Calculations on the reaction H2* → 2 H* on Ru(0001) precovered with 1.3 (EtCp) per nm² (1.59 nm² cell) with RPBE//rev-vdW-DF2 (remark: the clean surface's cell may differ in width) yield a transition-state destabilization relative to the clean surface, both energies referenced to the gas (positive = less stable) of 0.19 eV. Calculations on gaseous NbF2Cl2 (name: dichlorodifluoroniobium) with PBE0-D3(BJ)//ωB97X-D3(BJ) (remark: not checked against measurements) yield a vertical IP of 8.44 eV, an adiabatic IE of 8.03 eV and a VEA of 1.30 eV. With ωB97M-V//ωB97X-D3(BJ), we obtain for the gas-phase dissociation BCl3(py)⁺ → BCl3⁺ + pyridine (py: pyridine) (remark: not checked against measurements) a ΔE of dissociation at 0 K of 3.11 eV. With RPBE ΔSCF on r2SCAN+rVV10 geometries, we obtain for a C atom (bonded to H and 2 C; one of 2 alike) of gaseous cyclohexene (isolated molecule) a C 1s CEBE (vs. vacuum, calibrated to one measured line) of 289.93 eV and a C 1s BE shift from C with 4 bonded H neighbors in CH4 vapor of -0.92 eV. With PBEsol ΔSCF on r2SCAN+rVV10 geometries, we obtain for a C atom (in C12H27HfO3; bonded to O and 3 C; one of 3 alike) of the adsorbed product of the step O-H* + Hf(OtBu)4 → O-Hf(OtBu)3* + tBuOH on hydroxyl-covered monoclinic HfO2(-111) with OH densities of 2.3 nm⁻² (terminal) and 2.3 nm⁻² (bridging) (surface coverage 0.76 nm⁻²) (remark: its lab check passed, but had no case like this; the product may have lower forms) an EB(C 1s) (adsorbate-free surface E_vac = 0, calibrated to one experimental line) of 291.85 eV. Calculations on the reaction (EtCp)* → cyclo[C(CHCH3)CHCHCHCH]* + H* on Ni/Si-terminated NiSi(111) with r2SCAN+rVV10//rev-vdW-DF2 (remark: the same calculation in rev-vdW-DF2 missed its lab check; the barrier may be too low, as DFT didn't follow the whole path) yield an intrinsic activation energy of the surface step, from the adsorbed reactant of 1.44 eV. With r2SCAN+rVV10, we obtain for one Cl2 molecule in OSG (SiCOH) with one methyl group per three Si atoms (modeled as Si30C10O55H30) (at one cell's limiting aperture, a ring window of 9 Si and 9 O atoms, centered 2.11 Å from the closest atom of the undeformed glass, nearest contact Cl–O 2.58 Å) (remark: the glass is a bond-switching model; a lower path may be missing) a length of the activated jump of 5.6 Å, a net displacement of the most displaced host atom in the barrier-crossing event of 1.3 Å, an energy barrier for that single jump from its higher-energy side at coarser settings of 0.42 eV and an energy barrier for that single jump from its lower-energy side at coarser settings of 1.31 eV. With PBE0-D3(BJ)//ωB97X-D3(BJ), we obtain for the gas-phase reaction HN(CH3)2 + Si(NH2)4 → NH3 + Si(NH2)3(N(CH3)2) (second reactant: a molecular model of an amino group; surface modeled: silicon nitride) (remark: not checked against measurements) an enthalpy of reaction at 298 K of 1.6 kJ/mol. With DFT (r2SCAN), we obtain for an O atom (bonded to 3 Ga; 3.11 Å from the defect) at an O vacancy holding two H (charge +2; as one H on metal and a hydroxyl; the missing O was bonded to 3 Ga; nearest metals Ga at 1.8 Å, Ga at 1.9 Å, Ga at 2.4 Å, Ga at 3.1 Å and Ga at 3.5 Å) in am-Ga2O3 (remark: not checked against measurements; a learned potential made the glass; without the cell's charged background, about 0.2 eV higher per unit of positive charge; with the core hole its sign may differ) an initial-state O 1s core-level shift (CLS) from the mean O binding energy in the defect-free film of 0.39 eV and a defect-induced initial-state shift in the O 1s binding energy of the same atom of 0.26 eV. Calculations on sodium on the gallium site in wurtzite gallium nitride (charge 0, spin 1, about Cs symmetry, nucleus: Ga with 4 N at 1.93 to 1.94 Å, 1.94 Å from the atom with the most spin, mean of 2 alike, the lower in isotropic coupling's size of 2 such) with r2SCAN on HSE06 geometries yield a CQ(⁶⁹Ga) of 13.3 MHz and a N↑ − N↓ in the atom's Voronoi cell of -0.008 electrons. Calculations on the reaction RuO2(μ-O)2* + H2 → (RuO2(μ-O)2·H2)* (with its H-H bond parted) on amorphous Si3N4 with 4.3 NH2 and 4.3 NH per nm², carrying the product of RuO4 → RuO4* (with new covalent bonds) (in-plane cell area 1.16 nm²) with r2SCAN+rVV10 (remark: its edge-sharing tetrahedra may be unusually reactive; one patch of a glass that a learned potential made; the precursor's own reaction is doubtful; the slab has a lower form) yield a length of the new H-O bond in the product (shorter of two) of 0.96 Å and a length of the new H-O bond in the product (longer of two) of 0.99 Å. With r2SCAN with half a core hole, we obtain for the mean spectrum of 8 random O atoms in amorphous multicomponent oxide with In, Ga and Zn cations in a mole ratio of 5:1:3 (no defects, quench #3, broadening = 1 eV, energy calibrated to expt. ZnO peak) (remark: such values missed their lab check; a learned potential made the glass) an oxygen K-edge photoabsorption onset (defined by σ reaching 0.25 Mb) of 531.58 eV, an O K-edge XAS intensity-weighted average energy (IWAE, 528–548 eV) of 538.78 eV, a X-ray absorption peak energy Ep (O K edge, 1st of 2 peaks) of 533.7 eV and an O K-edge absorption peak energy (2nd of 2 peaks) of 539.3 eV. Calculations on cyclo[C(O)CCHCH2CCHCHCH2]* + O* → cyclo[C(O)CCHCHCCHCHCH2]* + OH* on Rh(211) with RPBE//rev-vdW-DF2 yield an activation energy Ea (reference: reactants adsorbed separately) of 1.40 eV. With rev-vdW-DF2//r2SCAN+rVV10, we obtain for the reaction [C4H9O3P]H* + Ru(EtCp)2 → [C4H9O3P]Ru(EtCp)* + EtCpH (Ru(EtCp)2 = bis(ethylcyclopentadienyl)ruthenium) at a full inhibitor layer of butylphosphonic acid (bound by BuPO3H2 + OH* → PC4H10O3* + H2O; 5.6 per nm²), less one molecule per cell, on model native oxide of Cu: Cu2O(100), bridging OH coverage 5.6 per nm² (in-plane cell area 1.43 nm²) (remark: not checked against measurements; from a constrained structure, not a true saddle; the reference layer relaxed to a lower form) a transition-state energy relative to the separated reactants of 4.76 eV and an activation energy from the adsorbed state of 5.40 eV. With ωB97M-V//ωB97X-D3(BJ), we obtain for gaseous MnMe2 (name: dimethylmanganese) (remark: spin-contaminated) a proportion of C 2p character in the vertically ionised molecular orbital of 88 %, a proportion of C 2s character in the vertically ionised molecular orbital of 6 %, a residual weight of the vertically ionized orbital after projecting out the occupied free-atom shells of 4 % and an rms radius of the orbital vacated by ionization without geometry relaxation of 2.1 Å. With r2SCAN+rVV10, we obtain for a vacuum-separated ZrO2 (-111) slab containing 6 cation layers and constructed from the monoclinic structure (space group P21/c) (bare, doped with 1 La for Zr and 1 interstitial H per 44 Å² cell, dopants in the outermost cation layer) (remark: this method missed its lab check) a segregation energy relative to the film center (negative if favorable) of -2.509 eV per La.